{"compound": "NV", "space_group": "P-6m2, #187", "system": "Cu diffusing interstitially", "method": "RPBE on r2SCAN geometries", "remark": "not checked against measurements", "3D migration barrier [eV]": 2.84, "formation energy of the highest transition state for Cu migration, referenced to bulk Cu [eV]": 11.27}
{"compound": "gaseous BMe3(PH3)", "system": "name: trimethyl(phosphine)boron", "method": "B2GP-PLYP-D3(BJ)//ωB97X-D3(BJ)", "remark": "not checked against measurements; the ion is at best metastable; a dipole-bound anion wouldn't show in this basis", "adiabatic electron affinity (anion is a weakly bound complex of fragments) [eV]": -0.12}
{"compound": "Fe + Bi system (two neutral atoms in free space)", "system": "lowest unrestricted SCF solution located", "method": "scalar-relativistic PBE0", "remark": "unlike r2SCAN's", "number of unpaired electrons (nα − nβ) at r = 0.4 Å": 1, "number of unpaired electrons (nα − nβ) at r = 0.9 Å": 1, "number of unpaired electrons (nα − nβ) at r = 1.3 Å": 3, "number of unpaired electrons (nα − nβ) at r = 1.4 Å": 5, "number of unpaired electrons (nα − nβ) at r = 1.5 Å": 5, "number of unpaired electrons (nα − nβ) at r = 1.8 Å": 3}
{"compound": "intermediate in the gas-phase ligand-exchange reaction Ga(CH3)3 + AlCl3 → Ga(CH3)2Cl + Al(CH3)Cl2", "system": "singlet state, old and new bonds both present", "method": "ωB97X-D3(BJ)", "r(Al–C) for the bond made in the reaction [Å]": 2.05, "Al–C Mayer BO (bond made in the reaction)": 0.75}
{"compound": "InGaZnO4 in the amorphous state", "system": "O atom (neighbours Ga at 1.89 Å (which has 4 O), Zn at 2.00 Å (4 O), Zn at 2.12 Å (4 O), Zn at 2.13 Å (4 O); 2.41 Å from the defect) at an O vacancy (charge 0; the missing O was bonded to 1 In and 3 Zn; nearest metals In at 1.5 Å, Zn at 2.0 Å, Zn at 2.1 Å, Zn at 2.2 Å and Ga at 3.9 Å), broadened by 1 eV, energy scale aligned to the experimental peak of ZnO", "method": "LAK with a full core hole on r2SCAN geometries", "remark": "not checked against measurements; a learned potential made the glass", "X-ray absorption cross-section σ at O K-edge peak 1 of 2 [Mb]": 1.38, "O K-edge XAS peak cross-section (peak 2 of 2) [Mb]": 0.44}
{"compound": "W_4 on clean ZrN(100)", "system": "most stable cluster geometry obtained, surface reaction not included", "method": "r2SCAN+rVV10", "remark": "this method missed its lab check", "island binding energy per atom with respect to well-separated adatoms (> 0 if bound) [eV]": 1.83, "dissociation energy for loss of one atom as an isolated adatom [eV]": 3.46, "energy per atom relative to the bulk metal [eV]": 2.44, "Eb = (E_slab + n E_atom − E_cluster/slab)/n [eV]": 5.91, "energy cost of dividing into two surface-bound clusters with 2 and 2 atoms [eV]": 3.39}
{"compound": "a-TiO2 with a surface OH coverage of 4.1 per nm²", "system": "bis(ethylcyclopentadienyl)ruthenium adsorbed on a full inhibitor layer of butanethiol (bound by BuSH + OH* → C4H9S* + H2O; 2.7 per nm²), less one molecule per cell,, A = 1.46 nm² per cell", "method": "transition-state theory on r2SCAN+rVV10", "remark": "not checked against measurements; one patch of a glass that a learned potential made; with estimated vibrations", "Arrhenius activation energy of molecular desorption at 250 °C [eV]": 0.72, "log10(A_des / s⁻¹) for molecular desorption at 250 °C": 18.2, "common logarithm of k_des in s⁻¹ for the molecularly adsorbed species leaving intact at 150 °C": 9.6, "common logarithm of k_des in s⁻¹ for the molecularly adsorbed species leaving intact at 250 °C": 11.3, "common logarithm of k_des in s⁻¹ for the molecularly adsorbed species leaving intact at 350 °C": 12.4}
{"compound": "B2Ti", "space_group": "P6/mmm, #191", "system": "substitutional Al impurity at the Ti site, chemical-potential range limited by precipitation of the pure elements or by vacancies forming spontaneously, without other compounds as competing phases", "method": "PBEsol on r2SCAN geometries", "remark": "not checked against measurements; may not be converged with the cell's size", "E_sol(Al), Ti-rich, μ_Al = E_bulk(Al) [eV]": 3.45, "E_sol(Al), B-rich, μ_Al = E_bulk(Al) [eV]": 0.06}
{"compound": "monoclinic HfO2", "space_group": "P2_1/c, #14", "system": "H–Al defect pair (H(i)–Al(Hf)), charge -1, spin 1/2, about C1 symmetry, nucleus: O with 4 Hf at 2.12 to 2.28 Å, 2.16 Å from the atom with the most spin", "method": "DD-PBE0 on HSE06 geometries", "remark": "this charge is never the stable one; the sign means little, as η is near 1", "¹⁷O quadrupole coupling constant [MHz]": -0.43}
{"compound": "one Ag atom on free-standing pristine graphene", "method": "RPBE on r2SCAN+rVV10 geometries", "remark": "the same calculation in r2SCAN+rVV10 missed its lab check", "E_bind at the most favourable binding site, free-atom reference, positive when bound [eV]": -0.24, "penetration transition-state energy vs. free atom [eV]": 11.02}
{"compound": "Co grain boundary diffusion along the Σ9 (221)[1-10] symmetric tilt boundary in fcc Cu", "method": "PBEsol", "remark": "the same calculation in r2SCAN missed its lab check", "Co_Cu–V_Cu pair migration barrier along [1-10] [eV]": 0.28, "Co_Cu–V_Cu pair migration barrier along [11-4] [eV]": 0.28, "activation energy for migration of the Co interstitial or interstitialcy along [1-10] [eV]": 0.58, "activation energy for migration of the Co interstitial or interstitialcy along [11-4] [eV]": 0.58}
{"compound": "the aqueous equilibrium [TiCl4(H2O)2] + Cl⁻ ⇌ [TiCl5(H2O)]⁻ + H2O", "method": "PBE0-D3(BJ)/SMD//B3LYP-D4 with 12 explicit outer waters", "remark": "the same calculation in ωB97M-V/SMD missed its lab check; the method's mean absolute error on like measurements is 2.2 log units", "log₁₀ K_bind (25 °C)": -4.4}
{"compound": "gas-phase dissociation MgCp(NHMe)⁺ → Mg(NHMe) + Cp⁺", "method": "ωB97M-V//ωB97X-D3(BJ)", "remark": "not checked against measurements", "dissociation energy at 0 K [eV]": 4.62}
{"compound": "gas-phase addition Nb((CH3)3CN)(N(CH3)2)3 + HCl → Nb((CH3)3CNH)(N(CH3)2)3Cl", "method": "PBE0-D3(BJ)//ωB97X-D3(BJ)", "remark": "not checked against measurements", "enthalpy barrier at 298 K with respect to the free reactants on the singlet potential energy surface [kJ mol⁻¹]": -49.3}
{"compound": "Al3Ni2", "space_group": "P-3m1, #164", "system": "O diffusing interstitially, slowest axis ∥ [001]", "method": "RPBE + harmonic transition-state theory on rescaled r2SCAN geometries and vibrations", "remark": "not checked against measurements; a lower path may have been missed; reaching this path from the most stable site may cost more", "log10 of the diffusion coefficient in m²/s at 100 °C": -47.8, "log10 of the diffusion coefficient in m²/s at 400 °C": -29.3, "log10 of the diffusion coefficient in m²/s at 800 °C": -20.7, "Arrhenius activation energy Ea of diffusion at 400 °C [eV]": 3.07, "log₁₀ of the diffusivity prefactor in m²/s at 400 °C": -6.3}
{"compound": "α-cristobalite SiO2(101) slab with single (Q3) silanols at a coverage of 4.9 nm⁻²", "system": "adsorbed product of the step O-Sn(NMe2)3* + H → O-Sn(NMe2)2* + HNMe2 (earlier: Sn(NMe2)4 binds at O-H and loses NMe2 as HNMe2), at a coverage of 0.61/nm²", "method": "r2SCAN on r2SCAN+rVV10 geometries", "remark": "the product may have lower forms", "change in vacuum level on adsorption (after minus before) [eV]": -0.91}
{"compound": "H* on Ir(211) with 9.1 pre-adsorbed NH* per nm²", "system": "in-plane cell area 1.09 nm²", "method": "rev-vdW-DF2", "remark": "the layer rearranges into a higher form than its reference, and a lower one may exist", "net Bader charge of the adsorbate [e]": -0.15, "Δφ on adsorption [eV]": -0.03, "highest harmonic vibrational frequency of the adsorbate [cm^-1]": 1452}
{"compound": "CCCHCO on Mo(110)", "method": "rev-vdW-DF2", "remark": "this method missed its lab check", "energy of formation from CH4(g), H2O(g) and H2(g) [eV]": 3.40}
{"compound": "the aqueous oxidation of the Si-P bond of SiH2(OH)-PH2 (a cluster model of phosphorus-doped silicon) by HO2⁻", "system": "3 further explicit waters, etchant at 1 mol/L, multistep oxidation", "method": "r2SCAN-D4/SMD//B3LYP-D4", "remark": "this method missed its lab check; the change with temperature is unreliable", "log10 of the pseudo-first-order Eyring rate constant per bond in s⁻¹ at 80 °C and 1 mol/L etchant": 7.2}
{"compound": "a-Ga-Zn-O (cation ratio Ga:Zn = 5:1)", "system": "Ga atom (bonded to 5 O at 1.89 to 2.09 Å), pristine, quenched model 2", "method": "LAK on r2SCAN geometries", "remark": "such values missed their lab check; a learned potential made the glass", "⁷¹Ga quadrupolar coupling constant C_Q [MHz]": -18.9}
{"compound": "dissociative attachment process e + GeHF3 → F⁻ + GeHF2 in the gas phase", "method": "ωB97M-V//ωB97X-D3(BJ)", "remark": "not checked against measurements", "0 K thermochemical limit for the reaction [eV]": 2.07}
{"compound": "H-terminated Si0.5Ge0.5(001)-(2×1) at the in-plane lattice parameter of Si (−2.0% strain)", "system": "reaction SiH4(g) + H* → SiH3* + H2(g) (exchange with a surface group; the molecule's Si atom gives one of its own H atoms to the leaving group, and takes the surface's) at a surface Si atom, A = 2.36 nm² per surface cell", "method": "transition-state theory on ωB97M-V//r2SCAN+rVV10 with a CCSD(T) cluster correction", "remark": "not checked against measurements; one random arrangement of the alloy", "base-10 logarithm of the per-site rate (s⁻¹, per free site) of barrier crossing from the gas at 1 Torr and 400 °C": -12.2, "base-10 logarithm of the per-site rate (s⁻¹, per free site) of barrier crossing from the gas at 1 Torr and 600 °C": -8.1, "base-10 logarithm of the per-site rate (s⁻¹, per free site) of barrier crossing from the gas at 1 Torr and 800 °C": -5.4, "base-10 logarithm of the per-site rate (s⁻¹, per free site) of barrier crossing from the gas at 1 Torr and 1000 °C": -3.6, "log10 of the surface reaction rate constant in s⁻¹, starting from the adsorbed state, at 400 °C": -5.2, "log10 of the surface reaction rate constant in s⁻¹, starting from the adsorbed state, at 600 °C": -0.9}
{"compound": "a-Ga-Zn-O (cation ratio Ga:Zn = 1:1)", "system": "O atom (bonded to 3 Ga; to 3 Ga and 1 Zn without the defect; 3.89 Å from the defect) at an O vacancy (charge +2; the missing O was bonded to 1 Ga and 3 Zn; nearest metals Ga at 2.1 Å, Zn at 2.2 Å, Zn at 2.2 Å, Zn at 2.2 Å and Ga at 3.0 Å)", "method": "LAK on r2SCAN geometries", "remark": "such values missed their lab check; a learned potential made the glass; includes a lasting rearrangement of the glass", "¹⁷O quadrupole coupling C_Q (eQV_zz/h) [MHz]": 4.12}
{"compound": "Sc-doped antipolar orthorhombic Pbca ZrO2 with 12.5% Sc on the cation sites and 3.12% charge-compensating O vacancies on the O sites", "system": "fully relaxed Zr28Sc4O62 supercell, one special quasi-random structure", "method": "PBEsol", "remark": "not checked against measurements", "computed band-gap energy (counting any defect levels) [eV]": 3.64}